Task: estimate the r²SCAN with HSE06 band edges result for S on the Cd site (SCd) in CdBeS2 (space group #122).
Answer: zero phonon line (hole capture at charge -1) 2.12 eV, relaxation energy (hole capture at charge -1) 1.08 eV, mean phonon energy (hole capture at charge -1) 22 meV, lower bound on the Huang Rhys factor (hole capture at charge -1) 48.8, classical barrier to nonradiative capture (hole capture at charge -1) 0.25 eV and emission peak if radiative (hole capture at charge -1) 1.05 eV

Task: estimate the r²SCAN+rVV10 with HSE06 band edges result for Li incorporated on the Cd sublattice (LiCd) in Mg2CdSe3 (space group #9) (remark: further charges may be stable).
Answer: zero phonon line (electron capture at charge 0) 2.09 eV, relaxation energy (electron capture at charge 0) 0.71 eV, mean phonon energy (electron capture at charge 0) 26 meV, lower bound on the Huang Rhys factor (electron capture at charge 0) 26.8, classical barrier to nonradiative capture (electron capture at charge 0) 0.68 eV and emission peak if radiative (electron capture at charge 0) 1.38 eV

Q: What does r²SCAN with HSE06 band edges give for a F-site vacancy (VF) in Al2Sn(BO3)2F2 (space group #141)?
A: The zero phonon line (hole capture at charge 0) is 3.98 eV, the relaxation energy (hole capture at charge 0) is 2.16 eV, the mean phonon energy (hole capture at charge 0) is 64 meV, the lower bound on the Huang Rhys factor (hole capture at charge 0) is 33.8, the classical barrier to nonradiative capture (hole capture at charge 0) is 0.38 eV and the emission peak if radiative (hole capture at charge 0) is 1.82 eV.

Task: estimate the r²SCAN with HSE06 band edges result for an O-site vacancy (VO) in BaHf2O5 (space group #12) (4i Wyckoff site with reduced coordinates (0.3, 0, 0.62)) (remark: further charges may be stable).
Answer: zero phonon line (hole capture at charge +1) 3.46 eV, relaxation energy (hole capture at charge +1) 1.22 eV, mean phonon energy (hole capture at charge +1) 46 meV, lower bound on the Huang Rhys factor (hole capture at charge +1) 26.5, classical barrier to nonradiative capture (hole capture at charge +1) 1.04 eV and emission peak if radiative (hole capture at charge +1) 2.25 eV

Task: estimate the r²SCAN with HSE06 band edges result for Mg on Sc's site in Sr6Sc2Al4O15 (space group C2).
Answer: zero phonon line (electron capture at charge 0) 4.47 eV, relaxation energy (electron capture at charge 0) 1.34 eV, mean phonon energy (electron capture at charge 0) 57 meV, lower bound on the Huang Rhys factor (electron capture at charge 0) 23.7, classical barrier to nonradiative capture (electron capture at charge 0) 1.81 eV and emission peak if radiative (electron capture at charge 0) 3.12 eV

Q: What does r²SCAN with HSE06 band edges give for F on O's site in magnesite (MgCO3) (space group R-3c)?
A: The zero phonon line (hole capture at charge 0) is 4.00 eV, the relaxation energy (hole capture at charge 0) is 2.58 eV, the mean phonon energy (hole capture at charge 0) is 77 meV, the lower bound on the Huang Rhys factor (hole capture at charge 0) is 33.7, the classical barrier to nonradiative capture (hole capture at charge 0) is 0.19 eV and the emission peak if radiative (hole capture at charge 0) is 1.42 eV.

Q: What does r²SCAN with HSE06 band edges give for an O-site vacancy (VO) in Li2CaGeO4 (space group #121) (remark: further charges may be stable)?
A: The zero phonon line (electron capture at charge +1) is 3.68 eV, the relaxation energy (electron capture at charge +1) is 1.33 eV, the mean phonon energy (electron capture at charge +1) is 59 meV, the lower bound on the Huang Rhys factor (electron capture at charge +1) is 22.5, the classical barrier to nonradiative capture (electron capture at charge +1) is 1.03 eV and the emission peak if radiative (electron capture at charge +1) is 2.35 eV.

Q: What does r²SCAN with HSE06 band edges give for N incorporated on the O sublattice (NO) in rhombohedral LaOF?
A: The zero phonon line (electron capture at charge 0) is 3.71 eV, the relaxation energy (electron capture at charge 0) is 1.08 eV, the mean phonon energy (electron capture at charge 0) is 43 meV, the lower bound on the Huang Rhys factor (electron capture at charge 0) is 25.3, the classical barrier to nonradiative capture (electron capture at charge 0) is 1.60 eV and the emission peak if radiative (electron capture at charge 0) is 2.63 eV.